Computed values

According to r2SCAN+rVV10//rev-vdW-DF2, solid C13H36Si4 (SMILES C[Si](C)(C)C([Si](C)(C)C)([Si](C)(C)C)[Si](C)(C)C) (molecular crystal, space group P213, 4 formula units per primitive cell) (remark: the same calculation in rev-vdW-DF2 missed its lab check on differences between like compounds) has a static sublimation energy without vibrational contributions of 108.1 kJ mol⁻¹ and a sublimation enthalpy ΔH_sub at 298 K of 103.3 kJ mol⁻¹.
According to r2SCAN-D4//rev-vdW-DF2, solid Hf(C5Me5)(BH4)3 (hypothetical molecular crystal isostructural with its zirconium counterpart, space group P1̄, 2 formula units per primitive cell) (remark: the same calculation in rev-vdW-DF2 missed its lab check on differences between like compounds) has a static sublimation energy without vibrational contributions of 87.3 kJ mol⁻¹, an enthalpy of sublimation at 298 K, estimated as the static sublimation energy minus 2RT of 82.4 kJ mol⁻¹ and a D4 dispersion contribution to the static sublimation energy of 56.1 kJ mol⁻¹.
According to rev-vdW-DF2, the sublimation 1/2 Al2(C8H15N2)2(Et)4(s) → AlC12H25N2(g) (C8H15N2 has SMILES CCC(C)N=C1CCC[N-]1) (molecular solid, P21/c, 2 f.u. per primitive cell) (remark: this method missed its lab check on differences between like compounds; this functional's sublimation energies depend on the pseudopotentials) has a static sublimation energy without vibrational contributions of 142.2 kJ mol⁻¹ and an enthalpy of sublimation at 298 K, estimated as the static sublimation energy minus 2RT of 137.2 kJ mol⁻¹.
According to r2SCAN+rVV10//rev-vdW-DF2, the sublimation 1/2 Cu2(C12H30N5Si2)2(s) → CuC12H30N5Si2(g) (C12H30N5Si2 has SMILES CN(C)C(=N[Si](C)(C)C)N=C([N-][Si](C)(C)C)N(C)C) (molecular solid, C2/c, 2 f.u. per primitive cell) (remark: the same calculation in rev-vdW-DF2 missed its lab check on differences between like compounds) has a static sublimation energy without vibrational contributions of 236.8 kJ mol⁻¹ and an enthalpy of sublimation at 298 K, estimated as the static sublimation energy minus 2RT of 231.8 kJ mol⁻¹.